Computed values

When BSF (P21/m) (at 600 K) is calculated with r²SCAN+rVV10, the phonon thermal conductivity along b is 7.5 W m-1 K-1.
When zinc cobalt telluride (ZnCo$_{2}$Te$_{4}$) (Fd$\bar{3}$m) (evaluated at temperature T = 600 K) is calculated with r2SCAN, the phononic part of the thermal conductivity is 4.7 W m-1 K-1, the monoisotopic lattice thermal conductivity is 4.8 W m-1 K-1, the lattice thermal conductivity at a crystallite size of 100 nm is 2.8 W m-1 K-1, the lattice thermal diffusivity (D$_{lat}$) is 2.7 mm²/s, the volumetric heat capacity at constant volume is 1.77 MJ/(m³ K) and the heat-capacity-weighted mean anharmonic linewidth relative to frequency (%) is 1.6.
We ran r2SCAN on Pb$_{2}$Ge(SeO$_{3}$)$_{4}$ (P2$_{1}$/c) (evaluated at temperature T = 600 K) and found that its κ$_{ph}$ ∥ a is 1.0 W m-1 K-1, its phonon thermal conductivity along b is 0.79 W m-1 K-1 and its lattice thermal conductivity along [001] is 1.1 W m-1 K-1.
We ran r²SCAN+rVV10 on actinium protactinium sulfide (AcPaS$_{4}$) (P4/mmm) (evaluated at temperature T = 300 K) and found that its phononic part of the thermal conductivity is 4.8 W m-1 K-1, its monoisotopic lattice thermal conductivity is 4.8 W m-1 K-1, its lattice thermal conductivity at a crystallite size of 100 nm is 3.3 W m-1 K-1, its lattice thermal diffusivity (D$_{lat}$) is 3.1 mm²/s, its volumetric heat capacity at constant volume is 1.55 MJ/(m³ K) and its heat-capacity-weighted mean anharmonic linewidth relative to frequency (%) is 3.3.
When Ca$_{3}$SF$_{3}$ (R$\bar{3}$) (evaluated at temperature T = 300 K) is calculated with r2SCAN, the κ$_{ph}$ ∥ a is 4.0 W m-1 K-1, the phonon thermal conductivity along b is 4.0 W m-1 K-1 and the lattice thermal conductivity along [001] is 4.5 W m-1 K-1.
We ran r2SCAN on CuGaTeS (I2$_{1}$2$_{1}$2$_{1}$) (evaluated at temperature T = 300 K) and found that its phononic part of the thermal conductivity is 5.5 W m-1 K-1, its monoisotopic lattice thermal conductivity is 5.6 W m-1 K-1, its lattice thermal conductivity at a crystallite size of 100 nm is 2.7 W m-1 K-1, its lattice thermal diffusivity (D$_{lat}$) is 3.2 mm²/s, its volumetric heat capacity at constant volume is 1.71 MJ/(m³ K) and its heat-capacity-weighted mean anharmonic linewidth relative to frequency (%) is 2.9.
When manganese vanadium sulfide (Mn$_{2}$VS$_{4}$) (P$\bar{1}$) (evaluated at temperature T = 300 K) is calculated with r2SCAN (remark: metallic, and in good metals electrons carry most of the heat; the lattice part leaves out scattering by electrons, so may be too high), the phononic part of the thermal conductivity is 7.2 W m-1 K-1, the monoisotopic lattice thermal conductivity is 7.2 W m-1 K-1, the lattice thermal conductivity at a crystallite size of 100 nm is 4.3 W m-1 K-1, the lattice thermal diffusivity (D$_{lat}$) is 3.4 mm²/s, the volumetric heat capacity at constant volume is 2.14 MJ/(m³ K) and the heat-capacity-weighted mean anharmonic linewidth relative to frequency (%) is 1.6.
When AgCu2NbSe4 (P-42m) (at 600 K) is calculated with r²SCAN+rVV10, the phononic part of the thermal conductivity is 1.8 W m-1 K-1, the monoisotopic lattice thermal conductivity is 1.8 W m-1 K-1, the lattice thermal conductivity at a crystallite size of 100 nm is 1.1 W m-1 K-1, the lattice thermal diffusivity (D$_{lat}$) is 1.0 mm²/s, the volumetric heat capacity at constant volume is 1.70 MJ/(m³ K) and the heat-capacity-weighted mean anharmonic linewidth relative to frequency (%) is 5.2.
When CuBO$_{2}$ (I$\bar{4}$2d) (evaluated at temperature T = 300 K) is calculated with r2SCAN, the phononic part of the thermal conductivity is 5.2 W m-1 K-1, the monoisotopic lattice thermal conductivity is 5.2 W m-1 K-1, the lattice thermal conductivity at a crystallite size of 100 nm is 4.3 W m-1 K-1, the lattice thermal diffusivity (D$_{lat}$) is 1.6 mm²/s, the volumetric heat capacity at constant volume is 3.26 MJ/(m³ K) and the heat-capacity-weighted mean anharmonic linewidth relative to frequency (%) is 3.5.
We ran r²SCAN+rVV10 on Sr2GaSiP (P21/m) (at 600 K) and found that its phononic part of the thermal conductivity is 1.5 W m-1 K-1, its monoisotopic lattice thermal conductivity is 1.5 W m-1 K-1, its lattice thermal conductivity at a crystallite size of 100 nm is 1.2 W m-1 K-1, its lattice thermal diffusivity (D$_{lat}$) is 1.0 mm²/s, its volumetric heat capacity at constant volume is 1.47 MJ/(m³ K) and its heat-capacity-weighted mean anharmonic linewidth relative to frequency (%) is 3.4.
When potassium metaantimonate (R$\bar{3}$) (evaluated at temperature T = 600 K) is calculated with r2SCAN, the κ$_{ph}$ ∥ a is 4.0 W m-1 K-1, the phonon thermal conductivity along b is 4.0 W m-1 K-1 and the lattice thermal conductivity along [001] is 1.4 W m-1 K-1.
When MnV2Se4 (C2/m) (at 600 K) is calculated with r2SCAN, the κ$_{ph}$ ∥ a is 1.6 W m-1 K-1, the phonon thermal conductivity along b is 2.7 W m-1 K-1 and the lattice thermal conductivity along [001] is 2.2 W m-1 K-1.